DFT results

When GeMnPt (P-6m2) is calculated with DFT-r2SCAN, the unscreened Drude plasma energy is 5.55 eV, the lowest bulk plasmon energy is 14.36 eV, the solar absorptance at zero transmittance is 42 %, the T_lum (film thickness 10 nm) is 23 %, the width of the photon-energy range with hyperbolic dispersion is 0.00 eV and the absorptive part ε_2 of the interband dielectric function averaged from 800 to 2500 nm is 26.
We ran DFT-HSE06 on Br2ClNbO (C2) and found that its calculated band-gap energy is 3.09 eV.
We ran r2SCAN+rVV10 on BiLiSnTe3 (P3m1) and found that its hole effective mass in the ab plane is 0.32 m0 and its c-axis hole mass m_h,c is 0.41 m0.
We ran r2SCAN+U+rVV10 on Cl6CsNiY (P312) and found that its magnetic polarization J is 0.081 T.
We ran DFT-r2SCAN on Mn2PdRh (Cmmm) and found that its plasma frequency ω_p is 4.43 eV, its square root of the mean-square Fermi velocity is 4.30 ×10⁵ m/s, its ρ_0 × λ is 11.4 ×10⁻¹⁶ Ω m², its minimum plasma frequency is 4.05 eV, its plasma frequency along the direction where it is highest is 4.82 eV and its ρλ product along the best axis is 9.76 ×10⁻¹⁶ Ω m².
When CuH6Sr2 (I4/mmm) is calculated with DFT-r2SCAN, the CIELAB lightness L* is 49, the a* value is 36, the yellowness (b*) is 17 and the chroma in the CIE L*a*b* colour space is 40.
We ran DFT-r2SCAN on Ba5Ga6 (P63/mcm) and found that its net spin moment is 0.18 Bohr magnetons per atom.
We ran DFT-r2SCAN on Al4Au2Sc (Pnma) and found that its Sc 3d contribution to N(E_F) in states per eV per Sc atom is 0.66, its Au 5d contribution to N(E_F) in states per eV per Au atom is 0.041 and its Al 3p contribution to N(E_F) in states per eV per Al atom is 0.18.